According to TASK, BaSrSbCl (R3m, rhombohedral) has a theoretical bandgap of 2.21 eV.